Simulation summary

* acetic acid adsorbed on dried amorphous SiO2, with strained, exposed Si and 1.4 free OH per nm², coverage 0.69 per nm², reacted: split into C2H3O2 (on Si) and H (on O), 1 O-H bond opened: ωB97M-V//r2SCAN+rVV10 (remark: the same calculation in r2SCAN+rVV10 missed its lab check; one small patch, and a learned potential made the glass; the surface is metastable, as it has a lower form; other products may be lower) reactive adsorption energy from the gas (negative if exothermic) -2.31 eV
* CH3CH2NHCH3 adsorbed on the Ru (0001) facet: optB88-vdW//rev-vdW-DF2 (remark: the same calculation in rev-vdW-DF2 missed its lab check on binding energies) harmonic free energy of adsorption at 10 Pa (200 °C) -0.14 eV, harmonic free energy of adsorption at 10 Pa (300 °C) 0.13 eV, harmonic free energy of adsorption at 10 Pa (400 °C) 0.39 eV
* gas-phase dissociation SiMe2(CF3) → SiMe(CF3) + CH3: B2GP-PLYP-D3(BJ)//ωB97X-D3(BJ) (remark: not checked against measurements) bond dissociation energy at 0 K 2.71 eV
* m-hafnium oxide, C_O–C_O center, charge +1, spin 1/2, on the O site with 3 Hf at a mean 2.08 Å and the O site with 3 Hf at a mean 2.08 Å, about C1 symmetry, nucleus: Hf with 5 O at 2.08 to 2.18 Å and 2 C at 2.22 to 2.29 Å, 2.29 Å from the atom with the most spin: DD-PBE0 on HSE06 geometries net spin on the atom (in its Voronoi cell) 0.167 electrons
* IGZO (P2/m), Pt_Ga center, Ga and Zn ordered in rows, charge 0, spin 1/2, about Cs symmetry, nucleus: Zn with 4 O at 1.98 to 2.01 Å, 3.11 Å from the atom with the most spin, mean of 2 alike: DFT-HSE06 quadrupole coupling eQVzz/h of ⁶⁷Zn 6.23 MHz, field-gradient asymmetry η 0.70, net spin on the atom (in its Voronoi cell) 0.012 electrons, net s spin on the atom (in its PAW sphere) -0.001 electrons, net p spin on the atom (in its PAW sphere) -0.001 electrons, net d spin on the atom (in its PAW sphere) 0.006 electrons
* Ti_Al at the Σ3 (111)[1-10] STGB in CsCl-type RhAl, area per solute atom of 0.61 nm²: RPBE (remark: not checked against measurements) segregation energy from a substitutional site in bulk RhAl (negative if bound) (most stable site) -0.17 eV
* monocation [Zn(C3H6NO2)(H2O)4]⁺ in water solution, octahedral, singlet, ligand bound by 1 amine N and 1 carboxyl O; ligand, in any protonation state: β-alaninate: ωB97M-V/SMD//B3LYP-D4 with no outer waters intrinsic atomic orbital charge on Zn 1.55 e, intrinsic atomic orbital charge on the β-alaninate ligand -0.79 e, mean intrinsic atomic orbital charge per water ligand 0.06 e, intrinsic atomic orbital charge on the most positive H 0.431 e
* amorphous In-Ga-Zn oxide (In:Ga:Zn = 1:3:2), O atom (bonded to 3 Ga; 2.57 Å from the defect) at an O vacancy holding two H (charge 0; as two H on metals; the missing O was bonded to 2 Ga and 1 Zn; nearest metals Ga at 1.9 Å, Ga at 2.0 Å, Zn at 2.2 Å, Ga at 3.1 Å and Ga at 3.2 Å): LAK on r2SCAN geometries (remark: such values missed their lab check; a learned potential made the glass) quadrupole coupling C_Q of ¹⁷O 5.04 MHz
* fcc Rh(111) / D022 Al3Nb(112) junction, layers listed bottom to top, 13:3 commensurate supercell, up to 2.4% strain, close-packed directions misaligned by 21° between successive crystals: DFT-r2SCAN (remark: an idealized interface) interlayer spacing (between the lower Rh and the upper Al3Nb) 2.17 Å, shortest Rh-Al distance (between the lower Rh and the upper Al3Nb) 2.37 Å, shortest Rh-Nb distance (between the lower Rh and the upper Al3Nb) 2.43 Å
* O-covered Ir(111) (0.25 ML, fcc sites, 2×2), C atom (in C9H15Pt; bonded to 3 H and Pt; 4.0 Å above the adsorbate-free surface's top heavy atom; one of 2 alike) of the adsorbed product of the step Pt(MeCp)Me3 → C9H15Pt* + H* (Pt(MeCp)Me3 dissociates at a C-H bond of the ring's methyl), areal coverage of 0.98 per square nanometer: r2SCAN ΔSCF on r2SCAN+rVV10 geometries (remark: not checked against measurements; the product may have lower forms; a charge-transfer final state, so the main line may lie higher) core-level C 1s binding-energy shift (relative to C bonded to 3 H and Pt in gaseous Pt(MeCp)Me3, after adding the adsorbate-free surface's work function) 0.31 eV, final-state (screening) part of the C 1s shift (relative to C bonded to 3 H and Pt in gaseous Pt(MeCp)Me3, after adding the adsorbate-free surface's work function) -1.53 eV
* the gas-phase reaction BH2OH → BHO + H2: transition-state theory on CCSD(T)//PBE0-D3(BJ) with Lindemann falloff (remark: the same calculation in ωB97M-V missed its lab check on main-group rates) log10 of the rate constant in s⁻¹ (300 °C, in 100 Pa of N2) -9.9
* amorphous In-Ga-Zn oxide (In:Ga:Zn = 1:1:4), Zn atom (bonded to 4 O at 1.90 to 2.09 Å), defect-free, quenched sample 1: LAK on r2SCAN geometries (remark: such values missed their lab check; a learned potential made the glass; the sign means little, as η is near 1) quadrupole coupling C_Q of ⁶⁷Zn 22.4 MHz
* clean (010)-oriented α-MoO3 slab, ligand transfer O* + PCl3 → O-PCl2* + Cl*, which hands Cl to a top Mo atom (originally bonded to 6 O), A = 1.29 nm² per surface cell: r2SCAN+rVV10 (remark: a structure isn't fully relaxed; its electronic state is in doubt; the slab may be too thin) zero-point correction to the reaction energy (from the separated reactants to the product) 0.09 eV
* BPSG oxide with atomic ratios B/Si = 3/14 and P/Si = 2/14 (simulation cell Si28B6P4O75), one Xe atom, at one cell's bottleneck, in a ring of 7 Si, 1 B and 8 O atoms, centred 1.62 Å from the nearest atom of the undisturbed glass, closest contact Xe to B 2.68 Å, at the transition state: r2SCAN+rVV10 (remark: the glass is a bond-switching model) harmonic wavenumber of the guest with the glass held still (highest mode) 170 cm-1, harmonic wavenumber of the guest with the glass held still (2nd highest mode) 90 cm-1
* N_O defect in a-In-Ga-O (In/Ga = 2/1), EF = EC, relative to ½N2 and ½O2, O site with In neighbors at 2.14, 2.16, 2.20 and 2.38 Å in the pristine host: HISS (remark: a learned potential made the glass; not checked against measurements, and a related check on crystals missed; one site in one model) formation energy (charge +1) 5.54 eV, formation energy (charge -1) 3.51 eV
* amorphous GaZnO_x (Ga/Zn = 5/1), O atom (bonded to 3 Ga at 1.83 to 1.91 Å), quenched structure 2, no defects: LAK on r2SCAN geometries (remark: such values missed their lab check; a learned potential made the glass) quadrupole coupling C_Q of ¹⁷O 5.31 MHz